ordered Sc₀.₅In₀.₅N [P4/mmm] (+0.75% uniaxial strain parallel to [001]) was studied in PET-OMat-S+D3(BJ) (machine-learned potential), where its lowest optical phonon at the zone centre (negative if imaginary) equals 156.9 cm⁻¹.

Within Stillinger-Weber (force field), CdZn2SSe2 [Cm] (+1% uniaxial strain along [100]) is found to have an energy relative to the unstrained cell of 0.694 meV/atom and a uniaxial stress, positive in tension of 0.965 GPa.